DFT results

With a constant relaxation time in r2SCAN with spin-orbit coupling, we obtain for scandium chloride (R-3, no. 148) (temperature: 600, doping: 21) a Seebeck coefficient at 600 K and an electron concentration of 10²¹ cm⁻³ in the constant relaxation time approximation of -250 μV K⁻¹ and a thermoelectric power for 10²¹ holes/cm³ at 600 K assuming a constant relaxation time of 158 μV K⁻¹.
Calculations on KNbCl6 (I-4) (temperature: 600, doping: 21) with a constant relaxation time in r2SCAN with spin-orbit coupling yield a Seebeck coefficient at 600 K and an electron concentration of 10²¹ cm⁻³ in the constant relaxation time approximation of -197 μV K⁻¹ and a thermoelectric power for 10²¹ holes/cm³ at 600 K assuming a constant relaxation time of 208 μV K⁻¹.
With a constant relaxation time in r2SCAN with spin-orbit coupling, we obtain for CuLi3Se4Ti (P-42m, no. 111) (temperature: 600, doping: 21) a Seebeck coefficient at 600 K and an electron concentration of 10²¹ cm⁻³ in the constant relaxation time approximation of -124 μV K⁻¹ and a thermoelectric power for 10²¹ holes/cm³ at 600 K assuming a constant relaxation time of 133 μV K⁻¹.
Calculations on Se4Tl3V (I-43m, no. 217) (temperature: 600, doping: 21) with a constant relaxation time in r2SCAN with spin-orbit coupling yield a Seebeck coefficient at 600 K and an electron concentration of 10²¹ cm⁻³ in the constant relaxation time approximation of -200 μV K⁻¹ and a thermoelectric power for 10²¹ holes/cm³ at 600 K assuming a constant relaxation time of 186 μV K⁻¹.
Calculations on Cs2Ni3S4 (Fddd, no. 70) (temperature: 600, bands: hse06, doping: 21) with Boltzmann transport at a constant relaxation time (r2SCAN's bands fitted to HSE06's, with spin-orbit coupling) yield a Seebeck coefficient at 600 K and an electron concentration of 10²¹ cm⁻³ in the constant relaxation time approximation of -143 μV K⁻¹, a conductivity mass for n-type doping of 10²¹ cm⁻³ at 600 K of 1.53 m₀, a complexity factor Nv*K* for n-type doping of 10²¹ carriers/cm³ at 600 K of 2.5, a power factor S²σ at optimal electron doping at 600 K for a relaxation time of 10 fs of 40.0 μW/(cm K²), a peak thermoelectric power factor (PF) for electrons along the most favorable axis at 600 K with a constant relaxation time of 10 fs of 55.8 μW/(cm K²) and a best-to-worst-axis S²σ ratio at 600 K, at the electron concentration that maximises the best-axis S²σ of 6.1.
With a constant relaxation time in r2SCAN with spin-orbit coupling, we obtain for CaP2Zn2 (P-3m1, no. 164) (temperature: 600, doping: 21) a Seebeck coefficient at 600 K and an electron concentration of 10²¹ cm⁻³ in the constant relaxation time approximation of -82 μV K⁻¹ and a thermoelectric power for 10²¹ holes/cm³ at 600 K assuming a constant relaxation time of 62 μV K⁻¹.
Calculations on ordered ScSBr0.5Cl0.5 (Pmm2, no. 25) with a constant relaxation time in r2SCAN with spin-orbit coupling yield a Seebeck coefficient at 600 K and an electron concentration of 10²¹ cm⁻³ in the constant relaxation time approximation of -189 μV K⁻¹ and a thermoelectric power for 10²¹ holes/cm³ at 600 K assuming a constant relaxation time of 76 μV K⁻¹.
Calculations on H4PdSr2 (Pnma, no. 62) (temperature: 600, bands: hse06, doping: 21) with Boltzmann transport at a constant relaxation time (r2SCAN's bands fitted to HSE06's, with spin-orbit coupling) yield a Seebeck coefficient at 600 K and an electron concentration of 10²¹ cm⁻³ in the constant relaxation time approximation of -77 μV K⁻¹, a conductivity mass for n-type doping of 10²¹ cm⁻³ at 600 K of 0.89 m₀, a complexity factor Nv*K* for n-type doping of 10²¹ carriers/cm³ at 600 K of 1.9, a power factor S²σ at optimal electron doping at 600 K for a relaxation time of 10 fs of 26.4 μW/(cm K²), a peak thermoelectric power factor (PF) for electrons along the most favorable axis at 600 K with a constant relaxation time of 10 fs of 40.6 μW/(cm K²) and a best-to-worst-axis S²σ ratio at 600 K, at the electron concentration that maximises the best-axis S²σ of 6.4.
With a constant relaxation time in r2SCAN with spin-orbit coupling, we obtain for sodium tetrathiovanadate (I-43m, no. 217) (temperature: 600, doping: 21) a Seebeck coefficient at 600 K and an electron concentration of 10²¹ cm⁻³ in the constant relaxation time approximation of -114 μV K⁻¹ and a thermoelectric power for 10²¹ holes/cm³ at 600 K assuming a constant relaxation time of 118 μV K⁻¹.